Simulation summary

## Sc2Ti6O (space group P-3m1)
r2SCAN, with independent particles results
film k at 248 nm: 2.44
film n at 248 nm: 1.25

## CuNi9O10 (space group P-1)
r2SCAN+U with the gap of HSE06, with independent particles results
film k at 248 nm: 0.12
film n at 248 nm: 2.73

## IST (space group #71)
r2SCAN+rVV10, with independent particles results
film k at 248 nm: 2.33
film n at 248 nm: 1.25

## Ba2ScIrO6 (space group #225)
r2SCAN, with independent particles results
film k at 248 nm: 0.58
film n at 248 nm: 2.56

## K2Li2Te5 (space group #63)
r2SCAN+rVV10 with the gap of HSE06, with independent particles results
film k at 248 nm: 0.95
film n at 248 nm: 2.53

## manganese orthovanadate (space group #64)
r2SCAN with the gap of HSE06, with independent particles results
film k at 248 nm: 1.13
film n at 248 nm: 2.08

## Sc2MgGa2 (space group #127)
r2SCAN, with independent particles results
film k at 248 nm: 2.43
film n at 248 nm: 2.24

## V6MnGe (space group #123)
r2SCAN, with independent particles results
film k at 248 nm: 3.07
film n at 248 nm: 1.69

## barium cuprate (space group #63)
r2SCAN with the gap of HSE06, with independent particles results
film k at 248 nm: 0.53
film n at 248 nm: 1.57

## La2ZnFeO6 (space group #148)
r2SCAN with the gap of HSE06, with independent particles results
film k at 248 nm: 1.22
film n at 248 nm: 2.82

## BaUO3 (space group Pnma)
r2SCAN with the gap of HSE06, with independent particles results
film k at 248 nm: 0.21
film n at 248 nm: 2.07

## Tb(CN2)F (space group #63)
r2SCAN with the gap of HSE06, with independent particles results
film k at 248 nm: 0.02
film n at 248 nm: 2.37